Calculated properties

Calculations on a H interstitial defect (H_i) in c-boron arsenide (charge +1, Cs symmetry, local vibrational mode: the 2nd highest of 3) with r²SCAN (remark: less sure, as it changed much with one k-point) yield a harm. freq. of 903 1/cm and a harmonic wavenumber ω for ¹⁰B labeling of a single ¹¹B site located 1.26 Å from the defect H atom of 917 1/cm.
Calculations on the reaction Hf(cyclo[CCHCHCHCH])Cp(NH)* → Hf(cyclo[CCHCHCHCH])(NH)* + (Cp)* on Hf/N-terminated HfN(100) with harmonic transition-state theory on rev-vdW-DF2 (remark: this method missed its lab check on barriers) yield a log10 of the forward rate constant in s⁻¹ at 200 °C of 3.1, a log10 of the forward rate constant in s⁻¹ at 300 °C of 4.8, a log10 of the forward rate constant in s⁻¹ at 400 °C of 5.9 and a base-10 logarithm of the per-site reverse rate constant in s⁻¹ at 300 °C and unit coverages of 9.5.
Calculations on a surface Sn atom (bonded to 5 O, and to O of the adsorbate; 1.5 Å below the adsorbate-free surface's top heavy atom; one of 2 alike) beside reacted HCOOH (split into CHO2 (on Sn) and H (on O)) on bare (110) surface of rutile SnO2 (areal coverage of 0.78 per square nanometer) with r²SCAN on r²SCAN+rVV10 geometries (remark: other products may be lower) yield a ground-state Bader charge of Sn of 2.57 e and a q_Bader(Sn) with the core hole (hole charge included) of 2.87 e.
Calculations on a C atom (in C6H19HfInN3O2; bonded to 3 H and N; 4.9 Å above the adsorbate-free surface's top heavy atom; one of 5 alike) of the adsorbed product of the step In-O-H* + Hf(NMe2)4 → In-O-Hf(NMe2)3* + HNMe2 (earlier: InMe3 binds at O-H and loses Me as CH4, then H2O replaces the grafted group's Me with OH, releasing CH4 (twice)) on (101) surface of α-cristobalite SiO2 with a single-silanol density of 4.9 nm⁻² (areal coverage of 0.61 per square nanometer) with r²SCAN ΔSCF on r²SCAN+rVV10 geometries (remark: not checked against measurements; the product may have lower forms) yield a carbon 1s core-electron binding-energy shift relative to C bonded to 3 H and N in gaseous Hf(NMe2)4, averaged over 8 such atoms of 0.91 eV, a C 1s ΔEi, initial-state part, relative to C bonded to 3 H and N in gaseous Hf(NMe2)4, averaged over 8 such atoms of 1.38 eV and a final-state effect on the carbon 1s binding-energy shift relative to carbon bonded to 3 H and N in gas-phase Hf(NMe2)4, averaged over 8 such sites of -0.47 eV.
With rev-vdW-DF2//r²SCAN+rVV10, we obtain for the reaction 1/2 Br2(g) → Br(surface) on initially unpassivated InP(110) with bromine adsorbed to an areal density of 1.4 atoms/nm² (1.47 nm^2 surface supercell) (remark: r2SCAN+rVV10 missed its lab check on metals) a cumulative average reaction energy up to this coverage, starting from zero of -1.34 eV.
With RPBE//r²SCAN+rVV10, we obtain for the reaction LaCl3(NH3)2* + 3 H* (on O) → La vacancy holding 3 H + LaCl3(NH3)2(g) at a top La atom (originally bonded to 6 O) on clean (0001) face of hexagonal-phase La2O3 (1.20 nm^2 surface supercell) (remark: not checked against measurements; a state may be metastable) an etch product desorption energy of 0.83 eV.
Calculations on an In atom (with a share of the trapped electrons; neighbours O at 2.13, 2.19 and 2.28 Å; nearest metal Ga at 3.42 Å; 2.4 Å from the defect) at interstitial H (charge -1; as a hydroxyl; nearest metals In at 2.4 Å, Ga at 2.4 Å, Ga at 2.5 Å, Ga at 2.8 Å and Ga at 3.1 Å) in non-crystalline In-Ga oxide of metal composition In:Ga = 1:1 with r²SCAN (remark: such values missed their lab check, which had only other elements; a learned potential made the glass; it may ionize in a larger cell; metals trap two of the electrons, and in HSE06 such forms are almost never as stable as charge +1) yield an indium-115 quadrupolar coupling C_Q of -299 MHz and a ηQ of 0.22.
Calculations on Nb incorporated on the Zr sublattice (Nb_Zr) in monoclinic zirconia (charge 0, spin 1/2, about C1 symmetry, nucleus: O with 1 Nb at 2.13 Å and 3 Zr at 2.16 to 2.27 Å, 2.13 Å from the atom with the most spin) with PBEsol on HSE06 geometries yield a ¹⁷O isotropic hyperfine coupling constant of 1.79 MHz, a ¹⁷O dipolar hyperfine coupling T (A∥ = a_iso + 2T) of -2.82 MHz and a ∫(ρ↑ − ρ↓) dV over the atom's Voronoi cell of 0.028 electrons.
With B3LYP-D4/C-PCM, we obtain for the first intermediate in the aqueous cleavage of the Si-N bond of SiF3-N(SiH3)2 (a cluster model of silicon nitride) by water (helped by acetic acid) (3 further explicit waters, etchant at 1 mol/L, associative path; at this point: adduct) a Si-N bond distance (bond to the leaving group) of 1.730 Å, a new Si–O bond length of 1.715 Å and an entering group–reaction centre–leaving group bond angle of 123 °.
With binary-encounter-Bethe (BEB) theory on G0W0 levels//ωB97X-D3(BJ), we obtain for gaseous RhCp(CO)(CNMe) (name: carbonyl(cyclopentadienyl)(methyl isocyanide)rhodium) (remark: not checked against measurements) an electron-impact total ionization cross section (TICS) at 50 eV of 28.3 Å², an electron-impact total ionization cross section (TICS) at 70 eV of 29.8 Å², an electron-impact total ionization cross section (TICS) at 100 eV of 29.1 Å², an electron-impact total ionization cross section (TICS) at 200 eV of 23.4 Å², an electron-impact total ionization cross section (TICS) at 500 eV of 13.9 Å² and an electron-impact total ionization cross section (TICS) at 1000 eV of 8.44 Å².
With r²SCAN ΔSCF, we obtain for the Ti–Mg complex (Ti_Hf–Mg_Hf) in monoclinic hafnium oxide (P2_1/c) (charge -2, atom: Mg with 7 O at 2.07 to 2.49 Å, part of the defect) (remark: such values missed their lab check, which had only other elements; the frozen core may make Mg's shifts 10 to 20% too large) a ΔEB(Mg 2p) relative to Mg_Hf (q = -2) of 0.17 eV, a Mg 2p BE shift due to initial-state effects, relative to the Mg-on-Hf defect at q = -2 of 0.19 eV and a final-state relaxation contribution to the Mg 2p BE shift (reference: Mg on the Hf sublattice at charge -2) of -0.02 eV.
Calculations on Zr incorporated on the Si sublattice (Zr_Si) in 4H-silicon carbide (P6_3mc) (polytype 4H, cubic (k) Si lattice site, charge state 0) with HSE06 (partly with r²SCAN force constants) + T-matrix (remark: not checked against measurements; from a small supercell, whose images affect the defect strongly) yield a first (lowest) phonon-scattering resonance frequency, from phase shifts, whether sharp or broad of 4.1 THz.
With rev-vdW-DF2//r²SCAN+rVV10, we obtain for the etch step (*Si)2(*SiI)SiI + H2O(g) → (*Si)2(*SiI)Si(OH) + HI(g) (H2O replacing I) on I-terminated Si(100)-(2×1) (one I per dimer atom) (supercell cross-section 1.18 nm²) (remark: r2SCAN+rVV10 missed its lab check on barriers; a higher saddle may lie on the way; includes the strain of a crowded layer) an E_act (adsorbed reactants → TS) of 0.86 eV, an ETS (relative to separated reactants) of 0.70 eV, a reverse barrier from the adsorbed products of 0.98 eV and an overall activation energy (maximum energy rise from any state to any later state, desorption included) of 0.86 eV.
With HSE06, we obtain for In incorporated on the Al sublattice (In_Al) in α-alumina (lowest-energy configuration for each charge state) (remark: not checked against measurements) a (1+/0) level relative to the valence band maximum of 0.25 eV, a shift per unit pressure of the (+1/0) defect level measured from the valence band edge, ET − EV of -7 meV/GPa and a pressure coefficient of the depth of the (+1/0) charge transition level below the conduction band edge of 58 meV/GPa.
With r²SCAN, we obtain for F-43m AlAs containing 6.8×10²⁰ cm⁻³ of Se_As defects (3.12% of As sites) (periodic neutral impurities, r2SCAN lattice of the undoped host, spin-orbit coupling neglected) (remark: not checked against measurements) a shift with doping of the lowest-lying state of the split conduction band minimum (CBM) of -0.123 eV, a fraction of conduction-band-edge spectral weight in the lowest of the split levels of 32 %, an energy shift on doping of the second-lowest component of the split conduction band minimum of -0.006 eV and an unfolding weight of the second CBM sublevel in order of increasing energy of 67 %.
With DD-r²SCAN, we obtain for Y incorporated on the Zr sublattice (Y_Zr) in HfZrO4 (HZO) (Pc) (spin magnetic moments of 2 and 1 μB in charge states +1 and 0, respectively) (remark: the same atoms are lower as another defect; the host also self-traps holes; such values missed their lab check) a vertical photoionization energy for hole emission from charge state +1 of 2.12 eV.
Calculations on the reaction MoH* → Mo* + H* on Mo/Si-terminated tetragonal MoSi2(110) with optB88-vdW//rev-vdW-DF2 (remark: the same calculation in rev-vdW-DF2 missed its lab check) yield an activation energy from the adsorbed reactant of 0.33 eV.
With GGA-PBEsol, we obtain for Mn on the Si site at the tetragonal MoSi2(110)‖β-Si3N4(0001) coincidence interface (one solute per 0.53 nm² of interface, lattice-matched at 3:1 surface cells with a 29.9° twist, mismatch strain of 3.1% and 2.8% taken up by Si3N4) (remark: the same calculation in r2SCAN missed its lab check; an idealized interface, with no sites tried inside the Si3N4; the fracture surfaces are metastable; includes a transfer of charge that parted faces wouldn't have) a Rice-Wang change in work of separation per solute atom, solute on the Si3N4 fracture surface (negative if embrittling) of 0.82 eV.
Calculations on one impact of a neutral 15 eV Ar atom on bare TiN(100) (incident along the normal, aimed at a point 0.1 Å from the middle of the widest gap between the top atoms, on a line that passes 1.40 Å from N at the top and 1.58 Å from N at the top, slab at 0 K, depths below the host's highest atom, negative above it) with r²SCAN molecular dynamics (remark: one trajectory, not a mean) yield a distance of the incident particle from the nearest target atom 1.3 fs into the simulation of 4.09 Å, a distance of the incident particle from the nearest target atom 8.9 fs into the simulation of 3.48 Å, a distance of the incident particle from the nearest target atom 16.6 fs into the simulation of 2.90 Å, a distance of the incident particle from the nearest target atom 24.4 fs into the simulation of 2.39 Å, a distance of the incident particle from the nearest target atom 33.4 fs into the simulation of 2.07 Å and a distance of the incident particle from the nearest target atom 38.3 fs into the simulation of 1.95 Å.
With binary-encounter-Bethe (BEB) theory on G0W0 levels//ωB97X-D3(BJ), we obtain for gaseous SiMe(OEt)3 (name: triethoxy(methyl)silane) (remark: not checked against measurements) an electron-impact total ionization cross section (TICS) at 100 eV of 28.2 Å², an electron-impact total ionization cross section (TICS) at 200 eV of 22.8 Å², an electron-impact total ionization cross section (TICS) at 500 eV of 13.5 Å² and an electron-impact total ionization cross section (TICS) at 1000 eV of 8.21 Å².
Calculations on an O vacancy with added N near the interface of amorphous SiO2 on β-Ga2O3(-201) (1.0 Å into the β-Ga2O3 from interface 1) with r²SCAN (remark: one site in one model; a metastable level in HSE06; the defect moves or rebonds away from this site; includes a wider rearrangement of the stack; the same calculation in HSE06 missed its lab check) yield a Fermi-level position of the +3/+2 charge-state crossover above the β-Ga2O3 VBM of 1.58 eV.
Calculations on the H–N complex (H_i–N_O) in zircon-type hafnium silicate (lowest-energy configuration for each charge state) with HSE06 (remark: not checked against measurements) yield a minimum principal component of the elastic dipole tensor for q = 0 (positive = expansive) of 2.5 eV, a middle principal value of the elastic dipole tensor Pij at q = 0 (positive = expands the crystal) of 4.0 eV and an elastic dipole tensor, max. principal value (q = 0, > 0 for expansion) of 7.1 eV.
Calculations on an NbOI2-type monolayer of NbOI2 (at +4% strain along the metal-oxygen chain axis with the other axis held, uniform polarization reversal at fixed lattice) with r²SCAN (remark: not checked against measurements) yield a switching barrier of 218.87 meV per 8-atom cell.
Calculations on Y,P-codoped polar orthorhombic Hf0.5Zr0.5O2 (Pca2₁) with 3.12% Y and 3.12% P on the cation sites (zero external stress, one Hf15Zr15YPO64 SQS supercell, one domain, index 1 for the long axis and 3 for the polar axis, pointing along P relative to fluorite) with r²SCAN+rVV10 (remark: not checked against measurements) yield an elastic stiffness constant C44 of 86 GPa, an elastic stiffness constant C55 of 81 GPa and an elastic stiffness constant C66 of 118 GPa.
With ωB97M-V/SMD//B3LYP-D4 with no outer waters, we obtain for [TaO(C2H4NO2)2(OH)2]⁻(aq) (pentagonal bipyramidal, singlet, ligand bound by 2 amine N and 2 carboxyl O; ligand, in any protonation state: glycinate) a Ta partial atomic charge (IAO) of 1.83 e, a mean intrinsic atomic orbital charge per glycinate ligand of -0.42 e, an intrinsic atomic orbital (IAO) partial charge of the oxo ligand of -0.88 e, an average IAO charge per hydroxide ligand of -0.56 e and a most positive H atomic charge (IAO) of 0.389 e.
With r²SCAN+rVV10, we obtain for the reaction O-H* + Si2Cl6 → O-Si(SiCl3)Cl2* + HCl (first ligand exchange; SiCl3 = trichlorosilyl) on β-Si3N4(0001) with respective OH and NH surface densities of 6.0 and 6.0 nm⁻² (slab area 1.50 nm² per cell) an outward dipole of the supercell after the reaction and removal of any gaseous by-product, minus that of the pre-reaction surface of 0.11 e Å.
Calculations on the reaction Mo(CH2CHCH2)Cp(CO)2* + O* → MoCp(CO)2* + CH2CH(CH2)O* on Mo(321) with harmonic transition-state theory on optB88-vdW//rev-vdW-DF2 (remark: the same calculation in rev-vdW-DF2 missed its lab check on barriers; an adsorbate's ring lies on the surface, and has nearly left its metal; the path may rise further; the barrier may be far too high, as the path may not begin at the reactant's lowest pose; only an estimate, as no saddle converged) yield a log10 of the forward rate constant in s⁻¹ at 200 °C, per site at unit coverages of -4.0, a log10 of the forward rate constant in s⁻¹ at 300 °C, per site at unit coverages of -0.9 and a log10 of the forward rate constant in s⁻¹ at 400 °C, per site at unit coverages of 1.2.
With HSE06 on r²SCAN geometries, we obtain for a Zn atom (neighbours O at 1.83, 1.86 and 1.97 Å; nearest metal Zn at 2.91 Å; 2.24 Å from the defect) at an O vacancy (charge +2; the missing O was bonded to 1 In and 3 Zn; nearest metals Zn at 2.2 Å, Zn at 2.4 Å, Zn at 2.4 Å, In at 2.6 Å and Zn at 3.1 Å) in non-crystalline In-Zn oxide of metal composition In:Zn = 1:3 (remark: such values missed their lab check; a learned potential made the glass) an electric quadrupole interaction constant C_Q(⁶⁷Zn) of 52.8 MHz and a ηQ of 0.69.
With optB86b-vdW on r²SCAN geometries, we obtain for W incorporated on the Nb sublattice (W_Nb) in NbAl3 (niobium trialuminide) (I4/mmm) (remark: not checked against measurements) a dissolution energy of W with elemental bulk W and Nb as reference states of 1.04 eV.
With r²SCAN+rVV10//rev-vdW-DF2, we obtain for the reaction CHOH* → HCO* + H* on Si-terminated ZrSi2(021) (axes c < a < b) (remark: not checked against measurements) a reaction energy with each species adsorbed separately of -0.71 eV.
Calculations on the mean spectrum of 56 random O atoms in non-crystalline Ga-Zn oxide of metal composition Ga:Zn = 1:5 (undefected, smeared by 1 eV, with the energy correction that puts the ZnO peak at its measured position) with LAK with a full core hole on r²SCAN geometries (remark: such values missed their lab check; a learned potential made the glass) yield an O K-edge XANES onset energy at σ = 0.25 Mb of 532.10 eV, a centre of gravity of the oxygen K-edge X-ray absorption spectrum over 528–548 eV of 538.55 eV and an oxygen K-shell absorption peak energy Ep (only peak) of 534.8 eV.
With rev-vdW-DF2, we obtain for I* on Si-terminated Mo3Si(110) with Cl preadsorbed at a coverage of 8.9 nm⁻² (cell cross-section 1.35 nm^2) (remark: the layer rearranges into a higher form than its reference, and a lower one may exist) a shortest I–Si bond length between adsorbate and surface of 2.52 Å and a shortest I–Mo bond length between adsorbate and surface of 2.92 Å.